Computed values

LAK + Boltzmann transport with a constant relaxation time gives yttrium hexaboride in Pm-3m, No. 221 (r2SCAN-relaxed structure) (remark: the same calculation in r2SCAN missed its lab check on Hall coefficients for a constant mean free path) an ordinary weak-field Hall coefficient at 295 K (negative if electron-like) of -3.80 ×10⁻¹⁰ m³/C.